Simulation summary

We ran r²SCAN on tetragonal Hf3Ge2 (hafnium germanide) (space group #127) (remark: metallic, and in good metals electrons carry most of the heat) and found that its electronic thermal conductivity by Wiedemann Franz at 300 K is 16.00 W/(m K), its Debye mean of the sound speeds is 3.07 km/s, its highest sound speed in any direction is 4.90 km/s, its lowest sound speed in any direction is 2.43 km/s, its acoustic impedance of a polycrystal is 56.8 MRayl and its least lattice thermal conductivity at 300 K by Cahill's model is 0.75 W/(m K).